Simulation summary

Within rev-vdW-DF2, moschelite (HgI) (I4/mmm) (+1.5% uniaxial strain along [100], other dimensions held) is found to have an average electron effective mass of 0.18 m_0.
Y₅Al₂N₇ (R-3m, No. 166) was studied in DFT-PBE, where its ρ equals 5.455 g/cm³, its mean nearest-neighbor separation equals 2.338 Å, its cell length a equals 3.332 Å, its lattice parameter c equals 56.68 Å and its mean Y-site bond distance (CN = 6) equals 2.402 Å.